Simulation summary

crystal & symmetry & system & method & result \\
\hline
monoclinic Cs$_3$RbAuI$_2$Cl & Pm & - & r2SCAN meta-GGA & lowest zone-center optical phonon frequency (negative if imaginary) 21.08 cm-1; direction-averaged optical dielectric constant 2.787; long-wavelength refractive index n$_∞$ averaged over polarisation directions 1.669 \\
monoclinic Sc$_2$InAl$_2$N$_5$ & C2/m & +1% (001) biaxial strain & r2SCAN meta-GGA & static ε$_r$ 102.4 \\
hexagonal NaIrTe$_2$ & P6$_3$/mmc & - & vdW-DF3-opt2 & formation energy -0.36 eV per atom \\
hexagonal YPt$_2$Al & P6$_3$/mmc & - & DFT (PBEsol) & volume 18.2 Å3/atom \\
trigonal Ga$_2$AlP$_2$As & P-3m1 & under 3 GPa & DFT (PBEsol) & volume 16.6 Å3/atom \\
Cd3HgSSeTe2 & Amm2 & - & PET-OMAD-S (machine-learned potential) & polycrystalline transverse sound velocity 1.473 km/s; Debye temperature derived from elastic moduli 158.5 K \\
tetragonal Ti$_4$Se$_5$ & I4/m & - & DFT-LDA & average DOS within approximately ±0.2 eV of the Fermi level 0.809 states/eV per atom \\
hexagonal Ti$_4$InAl & P-6m2 & - & HSE06 hybrid DFT & theoretical E$_{gap}$ 0.00 eV \\